amorphous multicomponent oxide with In, Ga and Zn cations in a mole ratio of 10:1:1, O atom (bonded to 2 In and 2 Zn; 4.00 Å from the defect) at an O vacancy (charge 0; the missing O was bonded to 2 In and 1 Ga; nearest metals In at 1.7 Å, In at 1.8 Å, Ga at 2.2 Å, In at 3.6 Å and Zn at 3.8 Å) | DFT (r2SCAN) (remark: not checked against measurements; a learned potential made the glass; it may ionize in a larger cell; with the core hole its sign may differ) | initial-state O 1s core-level shift (CLS) from the mean O binding energy in the defect-free film -0.58 eV | initial-state ΔBE(O 1s) vs. the same atom without the defect -0.04 eV